Calculated properties

Calculations on IrRu3 (space group P63/mmc) with RPA@r2SCAN yield a mixing energy relative to Ru and Ir in the P63/mmc structure of -85.11 meV per atom.